DFT results

the learned potential PET-MAD, at its own relaxed structure and not DFT's predicts that Nb2InSn2 (Cmce) has a volume in a learned potential, at its own relaxed structure of 20.78 Å³ per atom, a formation energy in a learned potential, at its own relaxed structures of 0.050 eV per atom and an energy above rivals in a learned potential, at its own relaxed structures of 204 meV per atom. r²SCAN gives K$_3$BaBi$_4$MnFe$_7$O$_{20}$ (Pmm2, No. 25) a formation energy of -1.70 eV/atom. r²SCAN gives MnRu2Se5 (Cmc21) a volume of 18.2 Å³/atom. r2SCAN+rVV10 predicts that Ge$_2$SeS (P2$_1$/m, No. 11) has a density of 4.81 g/cm³, an energy above competing phases of 44 meV/atom and a cohesive energy of 3.69 eV/atom. PBEsol gives Sc$_2$Ti$_3$Be$_2$B$_8$N$_2$ (P-3m1, No. 164) a formation energy of -1.15 eV/atom. r²SCAN predicts that ScCr$_2$Co (Pmma, No. 51) has a volume of 14.3 Å³/atom. r²SCAN gives a (112) slab of Mn$_4$OsIr$_2$Ga (P4/mmm, No. 123) a surface energy of 2.00 J/m2. r²SCAN predicts that MoNiIrSi$_2$ (Pmc2$_1$, No. 26) has a volume of 13.7 Å³/atom.